Calculated properties

* Co5AlCu (I4mm), +0.8% biaxial strain in the (001) plane: EAM (force field) (remark: doubtful: it relaxed to a cell whose proportions differ from the given one's by over 8%) strain energy per atom 0.429 meV atom⁻¹, average in-plane stress (tensile positive) 0.690 GPa
* orthorhombic TiNAt (Pmmn): vdW-DF2 lowest optical-branch frequency at the BZ center (negative for an imaginary mode) 36.13 cm-1
* rhombohedral Ge6SnSe8 (R-3), shear strain of +1.2% between the [1-100] and [0001] directions: LAK m_e* 0.63 mₑ
* BaPbAl4S8 (P422): r²SCAN volume 24.5 Å^3/atom
* CuIF6 (R-3): GGA-PBEsol theoretical energy band gap 0.38 eV
* trigonal Mn2HfSr3O9 (P-3m1): SCAN0 theoretical minimum vertical band gap 4.404 eV, largest single-site spin moment (m_max) 2.858 Bohr magnetons
* hexagonal CuAgRb2Te2 (P-6m2), same cell size and shape as K2AgCuTe2: mBEEF m_e* 0.12 mₑ
* CuAgAl2S3Te (Pm): PET-OMat-S (machine-learned potential) K_0 49 GPa
* triclinic HfCu2Cs2Se4 (P1): HSE energy difference ΔE with respect to the C222 arrangement having 100% dissimilar-atom pairs 106.2 meV atom⁻¹
* orthorhombic Cu2AlRh (Pmm2), ε_biax = -2% in the (001) plane: optPBE-vdW volume 13.2 Å^3/atom
* rhombohedral Zn4NaAs3 (R-3m): GGA-PBEsol electronic density of states near the Fermi level (within about 0.2 eV) 0.060 states/eV per atom
* orthorhombic YGe3 (Cmcm), P = 8 GPa: r²SCAN electronic density of states near the Fermi level (within about 0.2 eV) 0.268 states/eV per atom
* monoclinic ordered Ta0.5Nb0.5Ir5 (C2/m): r²SCAN volume 14.7 Å^3/atom
* orthorhombic W3Al2O12 (Pbcn): r²SCAN volume 15.4 Å^3/atom
* hexagonal In2ZnS4 (P63mc): PBEsol+D3(BJ) (remark: doubtful: it includes the strain energy of another functional's geometry) ΔH_f -0.67 eV atom⁻¹
* tetragonal PbSr4S5 (I4/m): HSE volume 27.4 Å^3/atom
* C6H6N2O2Te (P-1), at 1.5 GPa: DSH theoretical energy band gap 3.90 eV
* monoclinic LiAu6Fe2 (C2/m): GGA-PBEsol electronic density of states near the Fermi level (within about 0.2 eV) 0.744 states/eV per atom, spin polarisation of the electronic states near the Fermi level -64.52 %, largest single-site spin moment (m_max) 3.042 Bohr magnetons
* tetragonal GaBN2 (P-4m2), +2% uniaxial deformation along [110]: B1WC theoretical energy band gap 4.20 eV
* NiAl2Cu5 (Pmmm): r²SCAN volume 12.0 Å^3/atom
* rhombohedral GaPtRuMn (R3m): GGA-PBEsol theoretical density 12.78 g/cc, ⟨d_NN⟩ 2.600 angstrom, length of lattice vector a 4.256 angstrom, unit cell dimension c 10.46 angstrom, average Pt-site bond length (8 nearest neighbors) 2.609 angstrom
* CrCo4Rh2Pd (P-4m2): PET-OMat-S (machine-learned potential) volume 12.4 Å^3/atom
* orthorhombic ZrSrO3 (Cmcm), P = 2.5 GPa: r²SCAN longest Zr–neighbour distance in the first coordination sphere 2.092 angstrom, ΔV/V_0 -1.495 %
* tetragonal Bi2Ba5OTe (P4/mmm): TASK m_e* 0.30 mₑ
* VNi3 (P63/mmc), on the lattice of VCu3: GGA-PBEsol electronic density of states near the Fermi level (within about 0.2 eV) 1.191 states/eV per atom, largest single-site spin moment (m_max) 0.133 Bohr magnetons
* monoclinic IrTa9 (C2/m), +1% uniaxial deformation along [010]: r²SCAN length of lattice vector a 13.83 angstrom, b 4.697 angstrom, unit cell dimension c 5.640 angstrom, theoretical density 17.16 g/cc, ⟨d_NN⟩ 2.797 angstrom, distance from tantalum to the closest atom in its first coordination shell 2.786 angstrom
* cubic LaN2 (Fm-3m): r²SCAN-L volume 16.6 Å^3/atom
* monoclinic Ti3Pb2O8 (C2/m): SevenNet-l3i5 (machine-learned potential) K_0 78 GPa
* H2V2O5 (C2/m), +2.4% biaxial strain in the (001) plane: HSE largest single-site spin moment (m_max) 1.026 Bohr magnetons
* SrZn5 (F-43m), on the lattice of SrAg5: HISS electronic density of states near the Fermi level (within about 0.2 eV) 0.396 states/eV per atom, C11 13.49 GPa, C12 31.12 GPa, C44 -5.75 GPa
* CaYSe2 (R-3m): GGA-PBEsol electronic density of states near the Fermi level (within about 0.4 eV) 0.350 states/eV per atom, energy difference ΔE with respect to the P4/mmm ordered configuration -2.961 meV atom⁻¹
* rhombohedral Fe3Pt2Mn3 (R-3m), P = 3 GPa: HSE (remark: not the ground state; doubtful: the run may have ended in a false, metastable or unconverged electronic or spin state) electronic density of states near the Fermi level (within about 0.2 eV) 0.206 states/eV per atom, spin polarisation of the electronic states near the Fermi level 30.13 %, largest single-site spin moment (m_max) 3.899 Bohr magnetons